Calculations on a surface Ti atom (bonded to 8 Si, and to N of the adsorbate; level with the adsorbate-free surface's top heavy atom) beside intact adsorbed NH3 on clean (001)-oriented C54 TiSi2 surface (coverage = 0.64/nm2) with r²SCAN on r²SCAN+rVV10 geometries (remark: the thin slab distorts; the surface is metastable, as it has a lower form) yield a ground-state Bader charge of Ti of 1.33 e and a net Bader charge of the core-ionized titanium atom, core-hole charge included of 0.93 e. Calculations on a surface Ti atom (bonded to H and 5 N; 0.1 Å above the adsorbate-free surface's top heavy atom) beside reacted tBuCOOH (split into C5H9O2 (on Ti) and H (on Ti)) on bare (100) face of TiN (coverage = 0.86/nm2) with r²SCAN on r²SCAN+rVV10 geometries (remark: other products may be lower) yield a ground-state Bader charge of Ti of 1.89 e and a net Bader charge of the core-ionized titanium atom, core-hole charge included of 1.51 e. Calculations on a surface Ti atom (bonded to 4 O, and to F of the adsorbate; 0.8 Å below the adsorbate-free surface's top heavy atom) beside reacted MoF6 (split into F5Mo (on O and Ti) and F (on Ti)) on clean (101)-oriented anatase-type TiO2 surface (coverage = 0.86/nm2) with r²SCAN on r²SCAN+rVV10 geometries (remark: other products may be lower; less sure, as electrons probably drifted into a level that the hole pulls down) yield a net Bader charge of the core-ionized titanium atom, core-hole charge included of 2.13 e. Calculations on a Ti atom (bonded to 1 C at 1.99 Å and 5 N at 2.09 to 2.32 Å; bonded to the added C; 2.0 Å into the electrode from the electrode's outer plane) at interstitial C (in the electrode's outer plane) in a stack of amorphous HfO2 between TiN(001) electrodes with 5.2 more O per nm² with r2SCAN (remark: one small model of the interface; the stack has a lower, rebuilt form; includes a wider rearrangement of the stack; atoms move off their sites) yield a ground-state Bader charge of Ti of 1.83 e.